Calculated properties

At the PET-OMat-S (machine-learned potential) level, V3Mo3Au2 (R32, #155) shows a cell volume per atom of 15 Å³ per atom.